We ran RPBE ΔSCF on r²SCAN+rVV10 geometries on a C atom (bonded to H and 2 C; one of 5 alike) of intact adsorbed aniline on Mo(110)-(2×1) with 0.5 ML of O in threefold hollow sites (θ = 0.89 nm⁻²) (remark: not checked against measurements) and found that its core-level C 1s binding-energy shift (relative to C bonded to H and 2 C in gaseous aniline, a mean over 5 such atoms, after adding the adsorbate-free surface's work function) is -0.52 eV.

When a C atom (bonded to H, 2 C and Ru; C-C 1.42 to 1.44 Å, C-Ru 2.24 Å; one of 5 alike) of intact adsorbed RuCp2 on clean Ir(111) surface (θ = 0.98 nm⁻²) is calculated with PBEsol ΔSCF on r²SCAN+rVV10 geometries (remark: its lab check passed, but had no case like this; partly dissociated, with a bond stretched by over 18%; at best metastable, as a reacted form is lower; a charge-transfer final state, so the main line may lie higher), the C 1s core-level binding energy (CLBE, Fermi-level reference, aligned to one measured peak) is 284.64 eV.

When the reaction Si-H* + SiH3(NMe2) → Si-SiH3* + HNMe2 (ligand exchange on a hydrogen-ended surface) on Si(100)-(2×1), with one H on each dimer atom (1.18 nm² cell) is calculated with HSE06-D3(BJ)//r²SCAN+rVV10 with a ωB97M-V cluster correction (remark: not checked against measurements), the reactant adsorption energy (negative if bound) is -0.46 eV, the E_rxn (non-interacting reactants to non-interacting products) is 0.11 eV, the reaction energy from isolated reactants to adsorbed products (before desorption) is -0.19 eV and the desorption energy of the gas-phase product is 0.30 eV.

We ran r2SCAN on an In atom (bonded to 6 O; 3.15 Å from the defect) at an O vacancy (charge +2; the missing O was bonded to 2 In and 2 Zn; nearest metals Zn at 2.1 Å, In at 2.4 Å, Zn at 2.5 Å, In at 2.7 Å and In at 3.2 Å) in non-crystalline In-Zn oxide of metal composition In:Zn = 2:1 (remark: such values missed their lab check, which had only other elements; a learned potential made the glass) and found that its quadrupole coupling constant C_Q of ¹¹⁵In is -208 MHz and its electric field gradient asymmetry parameter is 0.53.

When the gas-phase dissociation Al(EtCp)Me2 → AlMe2 + EtCp is calculated with CCSD(T)//ωB97X-D3(BJ) (remark: not checked against measurements), the ΔE_diss(0 K) is 3.41 eV.

We ran rev-vdW-DF2//r²SCAN+rVV10 on the reaction O-H* + Cu(acac)2 → O-Cu(acac)* + Hacac (first ligand exchange) on monoclinic HfO2(-111) with hydroxyl coverages of 2.3 OH/nm² (terminal) and 2.3 OH/nm² (bridging) (in-plane supercell area 1.31 nm²) (remark: r2SCAN+rVV10 missed its lab check on barriers; a higher saddle may lie on the way; a lower path may exist; crowded by its periodic images) and found that its forward reaction barrier from the adsorbed state is 1.19 eV, its ΔE‡ measured from the infinitely separated reactants is -0.67 eV and its barrier for the back reaction of the adsorbed products is 0.20 eV.

We ran HSE06 on N on O's site near the interface of amorphous HfO2 on amorphous InGa3Zn2O8 (2.3 Å into the amorphous InGa3Zn2O8 from interface 1) (remark: one site in one model; a metastable level; the glass itself may hold the carrier; includes a wider rearrangement of the stack; its depth differs with its charge; this method missed its lab check) and found that its (+4/+3) charge transition level above the VBM of amorphous InGa3Zn2O8 is 2.37 eV.

We ran HSE06 on Mn_Pt in free-standing monolayer 1T-PtSe2 (remark: a hybrid suits the metal reservoir poorly; a lower bound, as the guest's own compounds aren't counted; not checked against measurements) and found that its formation energy of the neutral defect (Pt-rich, Mn from α-Mn) is -0.16 eV and its formation energy of the neutral defect (Se-rich, Mn from α-Mn) is -1.71 eV.

We ran r2SCAN on a Zn atom (bonded to 4 O; 3.06 Å from the defect) at an O vacancy holding one H (charge -1; as H on metal; the missing O was bonded to 2 In and 2 Zn; nearest metals In at 1.4 Å, In at 2.3 Å, Zn at 2.4 Å, Zn at 3.1 Å and Zn at 3.1 Å) in amorphous indium gallium zinc oxide with an atomic ratio of In:Ga:Zn = 2:1:3 (remark: such values missed their lab check; a learned potential made the glass; it may ionize in a larger cell; metals trap two of the electrons, and in HSE06 such forms are almost never as stable as charge +1) and found that its C_Q(⁶⁷Zn) is 12.8 MHz and its electric field gradient asymmetry parameter is 0.21.

We ran r2SCAN on a Zn atom (bonded to 4 O; 3.83 Å from the defect) at an O vacancy holding one H (charge +1; as H on metal; the missing O was bonded to 1 In and 2 Zn; nearest metals Zn at 1.9 Å, Zn at 1.9 Å, In at 2.8 Å, Ga at 3.2 Å and Ga at 3.4 Å) in amorphous In-Ga-Zn oxide (In:Ga:Zn = 1:1:2) (remark: such values missed their lab check; a learned potential made the glass) and found that its C_Q(⁶⁷Zn) is 48.5 MHz and its electric field gradient asymmetry parameter is 0.17.

We ran HSE06 on C on N's site next to C on N's site in BN (F-43m) (in its lowest form at each charge) (remark: not checked against measurements) and found that its lowest of the three principal elastic dipole components, charge -1, Fermi level pinned to the VBM (positive = lattice dilation) is 2.0 eV, its intermediate principal component of the defect elastic dipole in charge state -1, Fermi energy at the valence-band maximum, positive for a defect that expands the host is 12.4 eV and its P1 in the -1 charge state for EF = Ev (elastic dipole principal values ordered P1 ≥ P2 ≥ P3, positive for dilatation of the crystal) is 15.1 eV.

When the complex formed by a titanium dopant on a hafnium site and a nitrogen dopant on an oxygen site (TiHf–NO) in ordered Hf0.5Zr0.5O2 (Pc) (polar orthorhombic phase, Hf and Zr in alternate (001) planes, charge 0, spin 1/2, on the O site with 2 Hf and 1 Zr at a mean 2.11 Å, about C1 symmetry, nucleus: O with 1 Hf at 2.05 Å, 1 Ti at 2.07 Å and 1 Zr at 2.16 Å, 2.62 Å from the atom with the most spin) is calculated with DD-PBE0 on HSE06 geometries (remark: this charge is never the stable one; the sign means little, as η is near 1), the CQ(¹⁷O) is 1.65 MHz.

We ran r²SCAN-D4//ωB97X-D3(BJ) on the gas-phase reaction Ru(C2H5)Cp(CO)2 + C6H5OH → Ru(OC6H5)Cp(CO)2 + C2H6 (second reactant: a molecular model of a phenolic hydroxyl; surface modeled: an oxidised carbon mask, or a resist) (remark: not checked against measurements) and found that its heat of reaction ΔH at 298 K is -14.3 kJ/mol.

When an O atom (neighbours Ga at 1.81 Å (which has 4 O), Ga at 1.85 Å (3 O), In at 2.24 Å (6 O); 3.26 Å from the defect) at an O vacancy (charge 0; the missing O was bonded to 1 In and 2 Ga; nearest metals Ga at 1.7 Å, Ga at 1.8 Å, In at 2.6 Å, In at 3.2 Å and Zn at 3.5 Å) in amorphous indium gallium zinc oxide with an atomic ratio of In:Ga:Zn = 2:3:1 (broadening width 1 eV, energies corrected to reproduce the experimental peak in ZnO) is calculated with r²SCAN with a full core hole (remark: such values missed their lab check; a learned potential made the glass), the O K-edge absorption threshold (taken at a cross-section of 0.25 Mb) is 532.21 eV, the center of mass of the O K-edge XAS spectrum between 528 and 548 eV is 538.68 eV, the energy position of peak 1 of 2 in the O K-edge X-ray absorption near-edge structure is 534.1 eV and the E_peak (O K-edge XAS, 2nd of 2 peaks) is 537.0 eV.

When Co(N,N'-dimethylacetamidinato)* → Co* + N,N'-dimethylacetamidinate* on the (0001) surface of Co (Me-amd: N,N'-dimethylacetamidinate) is calculated with optB88-vdW//rev-vdW-DF2 (remark: the same calculation in rev-vdW-DF2 missed its lab check; the saddle has no imaginary mode on a rigid slab), the activation energy from the adsorbed reactant is 0.20 eV.

We ran HSE06 ΔSCF on r²SCAN+rVV10 geometries on a C atom (in C6H6N; bonded to H and 2 C; one of 5 alike) of reacted aniline (split into C7H9N (with CH3 from the slab, with no bond to the surface) and H (on O)) on α-cristobalite SiO2(101) with 4.9 OCH3 per nm² (coverage 0.61 per nm²) (remark: not checked against measurements; other products may be lower) and found that its C 1s binding energy shift referenced to the C bonded to H and 2 C in gas-phase C6H5NH2, average of 5 such atoms is -0.84 eV.